Calculated properties

Formula & System & Theory & d_av(V–N_ammine) [Å] & V–oxo bond length (avg.) [Å] & Mean V–O(hydroxo) distance [Å] & ⟨r(V–OH2)⟩ [Å] & n_HB donated to outer-shell waters & n_HB accepted from outer-shell waters \\
\hline
aqueous [VO(NH3)(OH)(H2O)3]⁺ & octahedral, doublet & B3LYP-D4/C-PCM with 12 explicit outer waters & 2.127 & 1.602 & 1.897 & 2.180 & 7 & 3 \\